* MgZrPd2Bi2 in I-42d, No. 122, calculated at 600 K: r2SCAN frequency ω at which the normalized cumulative κL of 100 nm grains reaches 50% 42 1/cm, frequency ω at which the normalized cumulative κL of 100 nm grains reaches 90% 79 1/cm
* osmium trioxide difluoride in P21/c, No. 14, calculated at 300 K: r2SCAN+rVV10 frequency ω at which the normalized cumulative κL of 100 nm grains reaches 50% 39 1/cm, frequency ω at which the normalized cumulative κL of 100 nm grains reaches 90% 163 1/cm
* SrBiVO5 in P-1, No. 2, calculated at 300 K: r2SCAN frequency ω at which the normalized cumulative κL of 100 nm grains reaches 50% 46 1/cm, frequency ω at which the normalized cumulative κL of 100 nm grains reaches 90% 316 1/cm
* Ag2BiAlS4 in Pmn21, No. 31, calculated at 300 K: r2SCAN frequency ω at which the normalized cumulative κL of 100 nm grains reaches 50% 28 1/cm, frequency ω at which the normalized cumulative κL of 100 nm grains reaches 90% 180 1/cm
* Sc2TiO5 in Cmc21, No. 36, calculated at 300 K: r2SCAN frequency ω at which the normalized cumulative κL of 100 nm grains reaches 50% 104 1/cm, frequency ω at which the normalized cumulative κL of 100 nm grains reaches 90% 308 1/cm
* Lu5Y3O12 in I212121, No. 24, calculated at 300 K: r2SCAN frequency ω at which the normalized cumulative κL of 100 nm grains reaches 50% 68 1/cm, frequency ω at which the normalized cumulative κL of 100 nm grains reaches 90% 127 1/cm
* copper metavanadate in C2/c, No. 15, calculated at 300 K: r2SCAN frequency ω at which the normalized cumulative κL of 100 nm grains reaches 50% 113 1/cm, frequency ω at which the normalized cumulative κL of 100 nm grains reaches 90% 683 1/cm
* ruthenium disulfide in Pnnm, No. 58, calculated at 600 K: r2SCAN frequency ω at which the normalized cumulative κL of 100 nm grains reaches 50% 139 1/cm, frequency ω at which the normalized cumulative κL of 100 nm grains reaches 90% 293 1/cm
* AgCu4(AsO4)3 in C2/c, No. 15, calculated at 300 K: r2SCAN frequency ω at which the normalized cumulative κL of 100 nm grains reaches 50% 51 1/cm, frequency ω at which the normalized cumulative κL of 100 nm grains reaches 90% 244 1/cm
* La3Y2Ga3O12 in Ia-3d, No. 230, calculated at 300 K: r2SCAN frequency ω at which the normalized cumulative κL of 100 nm grains reaches 50% 59 1/cm, frequency ω at which the normalized cumulative κL of 100 nm grains reaches 90% 175 1/cm
* CuMg2GaS4 in I-42m, at 300 K: r2SCAN frequency ω at which the normalized cumulative κL of 100 nm grains reaches 50% 58 1/cm, frequency ω at which the normalized cumulative κL of 100 nm grains reaches 90% 151 1/cm
* AgBS2 in I-42d, at 600 K: r2SCAN frequency ω at which the normalized cumulative κL of 100 nm grains reaches 50% 77 1/cm, frequency ω at which the normalized cumulative κL of 100 nm grains reaches 90% 358 1/cm
* BiCoIrO6 in P42nm, No. 102, calculated at 600 K: r2SCAN+U frequency ω at which the normalized cumulative κL of 100 nm grains reaches 50% 72 1/cm, frequency ω at which the normalized cumulative κL of 100 nm grains reaches 90% 167 1/cm
* MnOF in C2/m, No. 12, calculated at 600 K: r2SCAN+U frequency ω at which the normalized cumulative κL of 100 nm grains reaches 50% 127 1/cm, frequency ω at which the normalized cumulative κL of 100 nm grains reaches 90% 385 1/cm
* CaBe2As2 in P-3m1, at 600 K: r2SCAN frequency ω at which the normalized cumulative κL of 100 nm grains reaches 50% 121 1/cm, frequency ω at which the normalized cumulative κL of 100 nm grains reaches 90% 175 1/cm
* Ba2HBr2F in P-4m2, No. 115, calculated at 600 K: r2SCAN+rVV10 frequency ω at which the normalized cumulative κL of 100 nm grains reaches 50% 56 1/cm, frequency ω at which the normalized cumulative κL of 100 nm grains reaches 90% 99 1/cm
* AlCrGeO6 in P42nm, at 600 K: r2SCAN+U frequency ω at which the normalized cumulative κL of 100 nm grains reaches 50% 131 1/cm, frequency ω at which the normalized cumulative κL of 100 nm grains reaches 90% 356 1/cm
* orthorhombic FeAlO3, calculated at 600 K: r2SCAN+U frequency ω at which the normalized cumulative κL of 100 nm grains reaches 50% 96 1/cm, frequency ω at which the normalized cumulative κL of 100 nm grains reaches 90% 251 1/cm
* wurtzite beryllium sulfide, calculated at 600 K: r2SCAN frequency ω at which the normalized cumulative κL of 100 nm grains reaches 50% 202 1/cm, frequency ω at which the normalized cumulative κL of 100 nm grains reaches 90% 285 1/cm
* Na14Cd2O9 in P-3, No. 147, calculated at 300 K: r2SCAN frequency ω at which the normalized cumulative κL of 100 nm grains reaches 50% 55 1/cm, frequency ω at which the normalized cumulative κL of 100 nm grains reaches 90% 163 1/cm
* Ba2Sr2Y2Cu6O13 in Fmm2, No. 42, calculated at 300 K: r2SCAN frequency ω at which the normalized cumulative κL of 100 nm grains reaches 50% 80 1/cm, frequency ω at which the normalized cumulative κL of 100 nm grains reaches 90% 397 1/cm
* GaAlSe3 in Cc, No. 9, calculated at 300 K: r2SCAN+rVV10 frequency ω at which the normalized cumulative κL of 100 nm grains reaches 50% 49 1/cm, frequency ω at which the normalized cumulative κL of 100 nm grains reaches 90% 102 1/cm
* Mg2GaO2(BO3) in Pbam, No. 55, calculated at 300 K: r2SCAN frequency ω at which the normalized cumulative κL of 100 nm grains reaches 50% 138 1/cm, frequency ω at which the normalized cumulative κL of 100 nm grains reaches 90% 309 1/cm
* BiMnO(PO4) in P21/c, No. 14, calculated at 300 K: r2SCAN+U frequency ω at which the normalized cumulative κL of 100 nm grains reaches 50% 45 1/cm, frequency ω at which the normalized cumulative κL of 100 nm grains reaches 90% 243 1/cm